Computed values

VASP (r2SCAN) predicts that InP with 1×10¹³ cm⁻³ Ge at +0.6% strain has an impurity binding energy of 95.2 meV and a r.m.s. radius of 1.35 nm.

VASP (r2SCAN) predicts that GaAs doped with germanium to a concentration of 1.1×10¹⁵ cm⁻³ at a strain of +0.3% has an impurity binding energy of 28.2 meV, a r.m.s. radius of 3.53 nm and a freeze-out temperature T<sub>f</sub> of 60.5 K.

effective-mass theory with HSE06 parameters and dopant level gives InP with 9×10¹⁴ cm⁻³ Zn at +0.53% strain an impurity binding energy of 36.7 meV and a r.m.s. radius of 2.73 nm.

VASP (PBEsol) predicts that Si with 1×10¹⁶ cm⁻³ Al at +0.6% strain has an impurity binding energy of 37.5 meV, a r.m.s. radius of 2.79 nm and a freeze-out temperature T<sub>f</sub> of 103 K.

VASP (r2SCAN) predicts that GaP doped with magnesium to a concentration of 1×10¹⁵ cm⁻³ at a strain of +0.5% has an impurity binding energy of 45.5 meV, a r.m.s. radius of 2.47 nm and a freeze-out temperature T<sub>f</sub> of 82.0 K.

VASP (PBEsol) predicts that Cd-doped InP (2×10¹⁴ cm⁻³) under +0.6% strain has an impurity binding energy of 36.1 meV and a freeze-out temperature T<sub>f</sub> of 58.9 K.

VASP (PBEsol) predicts that phosphorus-doped silicon with an impurity concentration of 8.5×10¹⁴/cm³ has an impurity binding energy of 36.6 meV, a r.m.s. radius of 3.11 nm and a freeze-out temperature T<sub>f</sub> of 59.3 K.

VASP (r2SCAN) predicts that GaP doped with beryllium to a concentration of 1×10¹⁵ cm⁻³ at a strain of +0.39% has an impurity binding energy of 47.2 meV and a r.m.s. radius of 2.41 nm.

VASP (PBEsol) predicts that GaAs with 1×10¹⁷ cm⁻³ Zn at +0.165% strain has an impurity binding energy of 23.6 meV, a r.m.s. radius of 4.40 nm and a freeze-out temperature T<sub>f</sub> of 117 K.

VASP (r2SCAN) predicts that arsenic-doped silicon (4×10¹⁴ cm⁻³) at a strain of +0.45% has an impurity binding energy of 34.2 meV, a r.m.s. radius of 3.26 nm and a freeze-out temperature T<sub>f</sub> of 55.2 K.

VASP (PBEsol) gives Si with 1×10¹⁶ cm⁻³ Ga an impurity binding energy of 47.8 meV and a r.m.s. radius of 2.51 nm.

VASP (r2SCAN) predicts that InP at strain ε = +0.6% (C content 4×10¹³ cm⁻³) has an impurity binding energy of 37.1 meV and a r.m.s. radius of 2.70 nm.

effective-mass theory with HSE06 parameters and dopant level gives silicon containing 7×10¹³ boron atoms/cm³ and strained by +0.42% an impurity binding energy of 35.9 meV and a r.m.s. radius of 2.93 nm.

effective-mass theory with HSE06 parameters and dopant level predicts that GaAs at strain ε = +0.3% (Si content 1×10¹³ cm⁻³) has an impurity binding energy of 26.4 meV and a r.m.s. radius of 3.72 nm.

VASP (r2SCAN) predicts that GaAs with 1×10¹³ cm⁻³ Cd at +0.6% strain has an impurity binding energy of 23.6 meV, a r.m.s. radius of 3.99 nm and a freeze-out temperature T<sub>f</sub> of 31.7 K.

VASP (PBEsol) gives Zn-doped GaP (4×10¹⁴ cm⁻³) under +0.15% strain an impurity binding energy of 55.0 meV and a r.m.s. radius of 2.23 nm.

VASP (PBEsol) gives SiC with 1×10¹³ cm⁻³ P at +0.6% strain an impurity binding energy of 44.0 meV, a r.m.s. radius of 2.98 nm and a freeze-out temperature T<sub>f</sub> of 49.4 K.

VASP (PBEsol) gives Ca-doped InP (1.5×10¹⁴ cm⁻³) under +0.6% strain an impurity binding energy of 25.7 meV, a r.m.s. radius of 3.82 nm and a freeze-out temperature T<sub>f</sub> of 43.7 K.

effective-mass theory with HSE06 parameters and dopant level predicts that GaP with 5×10¹⁶ cm⁻³ Cd at +0.39% strain has an impurity binding energy of 63.7 meV and a r.m.s. radius of 1.89 nm.